Simulation summary

At the rev-vdW-DF2 level, CH3OH adsorbed on the Si/Ti termination of Ti5Si3(0001) (remark: the program warned about an electronic state) shows a zero-point energy change on adsorption (ΔZPE) of 0.05 eV, a net Bader charge of the adsorbate of -0.01 e, a work function change upon adsorption at one adsorbate per 1.44 nm² of -0.61 eV and a maximum harmonic vibrational wavenumber of the adsorbate of 3579 cm-1.

According to rev-vdW-DF2, c-C(CH3)(SiI3)CHCHCHCH adsorbed on HfSi(210) with Si termination (cell axes b < c < a) (remark: an adsorbate has partly split; some starts fell apart, so it may be short-lived) has a zero-point energy change on adsorption (ΔZPE) of -0.03 eV, a net Bader charge of the adsorbate of -1.22 e, a work function change upon adsorption at one adsorbate per 2.14 nm² of 0.08 eV and a maximum harmonic vibrational wavenumber of the adsorbate of 3137 cm-1.